When BaRuH₈ [I-4m2] is calculated with r²SCAN, the ρ_calc is 3.92 g cm⁻³ and the E_hull (compound itself excluded from the hull) is -27 meV/atom.

We ran HSEsol on potassium triselenide [Cmc2₁] and found that its calculated band-gap energy is 1.51 eV.

When CdSiP2 [I-42d] is calculated with r²SCAN, the magnetization M is 0.00 μB/atom.

We ran r²SCAN on NaPrMn2O6 [I4/mmm] (remark: 4f moments left out) and found that its magnetization M is 0.00 μB/atom.

We ran DD-r2SCANH with spin-orbit coupling on Cs₂Be₂(SO₄)₃ [Cm] and found that its calculated band-gap energy is 9.30 eV.

We ran r2SCAN+rVV10 on CdSnSeBr₂ [Pnma] and found that its ρ_calc is 5.36 g cm⁻³, its E_hull (compound itself excluded from the hull) is 106 meV/atom and its crystal binding energy relative to isolated atoms is 2.81 eV per atom.

When LiCoNiSn [F-43m] is calculated with r²SCAN, the calculated band-gap energy is 0.00 eV.

When NaVF₃ [Imma] is calculated with r2SCAN+U, the ρ_calc is 3.48 g cm⁻³ and the E_hull (compound itself excluded from the hull) is 16 meV/atom.

When silver pertechnetate [I-42m] is calculated with an optimally tuned hybrid (PBE-based, with a spin-orbit correction), the calculated energy difference ΔE_g between the smallest direct and fundamental band gaps using the optimally tuned (OT) hybrid is 0.00 eV.

We ran r2SCAN+rVV10 on arsenic triselenide [P-3m1] and found that its E_hull (compound itself excluded from the hull) is 39 meV/atom.

When LuTh5Bi3 [I4/mmm] is calculated with r2SCAN+rVV10, the V/N is 30.9 Å³ per atom.

When K₂CoH₇ [Imm2] is calculated with PBE, the V/N is 13.7 Å³ per atom.

We ran r²SCAN on ScNiRhSi₃ [I4/mmm] and found that its magnetization M is 0.00 μB/atom.

We ran r2SCAN+rVV10 on Ca₂ZrTe₄ [Cmmm] and found that its ρ_calc is 4.74 g cm⁻³, its E_hull (compound itself excluded from the hull) is 61 meV/atom and its crystal binding energy relative to isolated atoms is 4.41 eV per atom.

We ran r²SCAN on GdRhBi [P-62m] and found that its ΔE_f is -0.80 eV per atom.

When CdMnO₃ [R-3] is calculated with r2SCAN+U, the largest local moment is 2.68 μB, the magnetisation μ_0M is 0.62 T and the ferromagnetic stabilization energy relative to the lowest competing magnetic order is 2.4 meV per magnetic atom.

When BaSi2O5 (Pnma) is measured, the density is 3.7 g/cm³ (sanbornite (β, orthorhombic)). We ran r²SCAN on orthorhombic barium disilicate and found that its ρ_calc is 3.76 g cm⁻³, its E_hull (compound itself excluded from the hull) is -8 meV/atom and its crystal binding energy relative to isolated atoms is 6.37 eV per atom.

We ran r2SCANh on Li₂HfTeO₆ [R3] and found that its ΔE_f is -2.33 eV per atom.

When Li₃Mn₂Sn₂ [Cmmm] is calculated with r²SCAN, the V/N is 30.5 Å³ per atom.

We ran HSE06 on K₃LiO₂ [Ibam] and found that its calculated minimum vertical gap between the valence and conduction bands is 3.47 eV and its ρ_calc is 2.37 g cm⁻³.

When TiV₂C₂ [R-3m] is calculated with r²SCAN, the ρ_calc is 5.46 g cm⁻³, the E_hull (compound itself excluded from the hull) is 8 meV/atom, the crystal binding energy relative to isolated atoms is 6.59 eV per atom and the total DOS at the Fermi energy is 0.29 per eV per atom.

When FeOCl·H2O [P-1] is calculated with r2SCAN+rVV10, the magnetization M is 0.00 μB/atom.

When ZnCoMnO₃ [Cc] is calculated with r²SCAN, the calculated band-gap energy is 0.00 eV.

When Na₂IrH₇ [Cmcm] (species: H2) is calculated with r²SCAN, the H₂ removal energy averaged over the entire H₂ content is 1.05 eV per molecule and the total releasable H₂ content by weight is 2.88 %.